HSE06 gives orthorhombic ThCdSe3 (No. 63) a calculated VBM–CBM gap of 1.6 eV. r²SCAN+rVV10 gives rhombohedral LuAgS2 (No. 166) a cell volume per atom of 20 Å^3/atom. r2SCAN predicts that Ba3BeO3Te (P63/mmc) has a density of 4.83 g/cm3, a ΔE vs. competing phases of 18 meV per atom and a cohesive energy per atom of 5.26 eV atom⁻¹. r2SCAN gives Li2AuPS4 (C2) an ion-clamped dielectric constant (r²SCAN) of 5.01. PBEsol gives LiTcGa2 (I4/mmm) a square-wire resistivity ρ (w = 8 nm, T = 300 K) of 43.8 uOhm cm. r2SCAN gives rhombohedral K6B3O6N9 (No. 155) an E_form of -1.3 eV atom⁻¹. r²SCAN+rVV10 gives defect chalcopyrite Al2HgTe4 a density of 5.65 g/cm3, a ΔE vs. competing phases of -28 meV per atom and a cohesive energy per atom of 3.06 eV atom⁻¹. Experiment gives it a density of 5.81 g/cm³ (defect chalcopyrite, structure assignment uncertain). r²SCAN with independent particles and HSE06's gap, at 589 nm gives rhombohedral TaCaCsO4 (No. 148) (gap: HSE06, wavelength: 589, thickness: 500) a real part of the refractive index at 589 nm (provided the direct gap exceeds the photon energy) of 1.72 and a birefringence Δn at 589 nm for a photon energy below the direct gap of 0.030.